* Al2CrS4 in P-1, #2: DFT-r2SCAN vibrational free energy at 50 K 47 meV atom⁻¹, vibrational free energy at 100 K 45 meV atom⁻¹, vibrational free energy at 200 K 33 meV atom⁻¹, vibrational free energy at 298 K 12 meV atom⁻¹, vibrational free energy at 600 K -93 meV atom⁻¹, vibrational free energy at 1000 K -289 meV atom⁻¹
* CaMg2S3 in P-3m1, #164: DFT-r2SCAN vibrational free energy at 50 K 40 meV atom⁻¹, vibrational free energy at 100 K 38 meV atom⁻¹, vibrational free energy at 200 K 26 meV atom⁻¹, vibrational free energy at 298 K 3 meV atom⁻¹, vibrational free energy at 600 K -107 meV atom⁻¹, vibrational free energy at 1000 K -313 meV atom⁻¹
* Ca2ZnAsP in Cmc2_1, #36: DFT-r2SCAN vibrational free energy at 50 K 32 meV atom⁻¹, vibrational free energy at 100 K 29 meV atom⁻¹, vibrational free energy at 200 K 12 meV atom⁻¹, vibrational free energy at 298 K -17 meV atom⁻¹, vibrational free energy at 600 K -146 meV atom⁻¹, vibrational free energy at 1000 K -376 meV atom⁻¹
* VSiF6 in R-3, #148: r²SCAN+U vibrational free energy at 50 K 71 meV atom⁻¹, vibrational free energy at 100 K 69 meV atom⁻¹, vibrational free energy at 200 K 61 meV atom⁻¹, vibrational free energy at 298 K 46 meV atom⁻¹, vibrational free energy at 600 K -37 meV atom⁻¹, vibrational free energy at 1000 K -201 meV atom⁻¹
* phosphoric acid (H3PO4) in P2_1/c, #14: r²SCAN+rVV10 vibrational free energy at 50 K 172 meV atom⁻¹, vibrational free energy at 100 K 170 meV atom⁻¹, vibrational free energy at 200 K 164 meV atom⁻¹, vibrational free energy at 298 K 153 meV atom⁻¹, vibrational free energy at 600 K 96 meV atom⁻¹, vibrational free energy at 1000 K -21 meV atom⁻¹
* C14 YMg2 in P6_3/mmc, #194: DFT-r2SCAN vibrational free energy at 50 K 29 meV atom⁻¹, vibrational free energy at 100 K 25 meV atom⁻¹, vibrational free energy at 200 K 6 meV atom⁻¹, vibrational free energy at 298 K -25 meV atom⁻¹, vibrational free energy at 600 K -162 meV atom⁻¹, vibrational free energy at 1000 K -403 meV atom⁻¹
* Mn3Pd5 in Cmmm: DFT-r2SCAN vibrational free energy at 50 K 28 meV atom⁻¹, vibrational free energy at 100 K 24 meV atom⁻¹, vibrational free energy at 200 K 4 meV atom⁻¹, vibrational free energy at 298 K -27 meV atom⁻¹, vibrational free energy at 600 K -165 meV atom⁻¹, vibrational free energy at 1000 K -409 meV atom⁻¹
* VSiO(PO4)2 in P4/ncc, #130: r²SCAN+U vibrational free energy at 50 K 101 meV atom⁻¹, vibrational free energy at 100 K 100 meV atom⁻¹, vibrational free energy at 200 K 93 meV atom⁻¹, vibrational free energy at 298 K 81 meV atom⁻¹, vibrational free energy at 600 K 14 meV atom⁻¹, vibrational free energy at 1000 K -126 meV atom⁻¹
* BeSeO3·H2O in P2_12_12_1, #19: DFT-r2SCAN vibrational free energy at 50 K 142 meV atom⁻¹, vibrational free energy at 100 K 140 meV atom⁻¹, vibrational free energy at 200 K 134 meV atom⁻¹, vibrational free energy at 298 K 122 meV atom⁻¹, vibrational free energy at 600 K 59 meV atom⁻¹, vibrational free energy at 1000 K -72 meV atom⁻¹
* CoNb4S8 in P6_3/mmc, #194: DFT-r2SCAN vibrational free energy at 50 K 48 meV atom⁻¹, vibrational free energy at 100 K 46 meV atom⁻¹, vibrational free energy at 200 K 35 meV atom⁻¹, vibrational free energy at 298 K 15 meV atom⁻¹, vibrational free energy at 600 K -86 meV atom⁻¹, vibrational free energy at 1000 K -279 meV atom⁻¹
* Rb2PrCl5 in Pnma, #62: r²SCAN+rVV10 vibrational free energy at 50 K 23 meV atom⁻¹, vibrational free energy at 100 K 17 meV atom⁻¹, vibrational free energy at 200 K -9 meV atom⁻¹, vibrational free energy at 298 K -46 meV atom⁻¹, vibrational free energy at 600 K -202 meV atom⁻¹, vibrational free energy at 1000 K -470 meV atom⁻¹
* LaAuSn in F-43m, #216: DFT-r2SCAN vibrational free energy at 50 K 17 meV atom⁻¹, vibrational free energy at 100 K 9 meV atom⁻¹, vibrational free energy at 200 K -21 meV atom⁻¹, vibrational free energy at 298 K -63 meV atom⁻¹, vibrational free energy at 600 K -236 meV atom⁻¹, vibrational free energy at 1000 K -526 meV atom⁻¹